Computed values

rearranged OH-bearing amorphous Al₂O₃ slab with 1.8 F atoms per nm² in place of OH, A = 1.11 nm² per surface cell
functional: rev-vdW-DF2//r2SCAN+rVV10
remark: one patch of a glass that a learned potential made
ΔE_vac vs. the unmodified surface (referenced to the potential deep in the slab): 0.50 eV

bare Ru(0001), reaction Ta(NMe2)5 → C10H29N5Ta* + H* (by C-H scission; Ta(NMe2)5 = pentakis(dimethylamido)tantalum) at a full inhibitor layer of bis(dimethylamino)dimethylsilane (bound by SiMe2(NMe2)2 → SiC6H17N2* + ½ H2; 1.9 per nm²), 1.57 nm² cell
functional: rev-vdW-DF2//r2SCAN+rVV10
remark: not checked against measurements; a product has no bond to the surface, and might desorb; the inhibitors move aside, over an unknown barrier
reaction energy to the adsorbed products, relative to the separated reactants: 0.47 eV

α-cristobalite SiO2(101) with 4.9 single silanols per nm², N atom (in C6H18HfN3; bonded to 2 C and Hf; one of 3 alike) of the adsorbed product of the step O-H* + HfCp(NMe2)3 → O-Hf(NMe2)3* + CpH, coverage 0.61 per nm²
functional: PBEsol ΔSCF on r2SCAN+rVV10 geometries
remark: its lab check passed, but had no case like this; the product may have lower forms
EB(N 1s) (adsorbate-free surface E_vac = 0, calibrated to one experimental line): 403.30 eV

wurtzite-type AlN with La substituting 8.33% of the cations in c-axis-oriented columns, stress-free conditions, Al₄₄La₄N₄₈ computational cell, concerted polarization reversal of the whole cell via the layered hexagonal geometry
functional: HSE06 on r2SCAN+rVV10 geometries
calculated band gap Eg (at the transition state): 3.25 eV